r²SCAN predicts that HoMoO4Cl in C2/m (at 300 K) has an upper cut-off frequency enclosing 50% of the integrated spectral thermal conductivity κ(ω) of 46 1/cm and an upper cut-off frequency enclosing 90% of the integrated spectral thermal conductivity κ(ω) of 205 1/cm. r²SCAN predicts that NaBa3TaO6 in R-3c (at 300 K) has an upper cut-off frequency enclosing 50% of the integrated spectral thermal conductivity κ(ω) of 45 1/cm and an upper cut-off frequency enclosing 90% of the integrated spectral thermal conductivity κ(ω) of 133 1/cm. r2SCAN+U predicts that GdMnO3 in Pnma (at 300 K) has an upper cut-off frequency enclosing 50% of the integrated spectral thermal conductivity κ(ω) of 65 1/cm and an upper cut-off frequency enclosing 90% of the integrated spectral thermal conductivity κ(ω) of 333 1/cm. r²SCAN gives SrHgO2 in R-3m (at 600 K) an upper cut-off frequency enclosing 50% of the integrated spectral thermal conductivity κ(ω) of 38 1/cm and an upper cut-off frequency enclosing 90% of the integrated spectral thermal conductivity κ(ω) of 121 1/cm.